Simulation summary

* Ag2BeGeS4 (I-4): r2SCAN calculated density 4.47 g cm⁻³, signed distance to the hull of all other phases (positive above) -2 meV per atom, cohesive energy 3.69 eV per atom
* Zn₂PN₃ (Cmc2₁, orthorhombic): r2SCAN+rVV10 bulk modulus B_0 200 GPa
* Sr2SeCl2 (P-3m1), (0001) surface: r2SCAN E_surf 0.11 J/m2
* CrTi₁₀Sb₅ (I422, tetragonal): r2SCAN calculated density 6.51 g cm⁻³, signed distance to the hull of all other phases (positive above) 18 meV per atom, cohesive energy 4.44 eV per atom, DOS at the Fermi level 0.78 per eV per atom
* MnLi₂TeO₆ (R3, rhombohedral): r2SCAN+U bulk modulus B_0 157 GPa
* Cs₂KCO₃F (C2, monoclinic): HSE06 theoretical energy band gap 5.36 eV
* Co₂KSe₂ (I4/mmm, tetragonal): r2SCAN magnetic moment 0.00 μ_B/atom
* SrLaMnSbO6 (Pc): HSE06 theoretical energy band gap 3.21 eV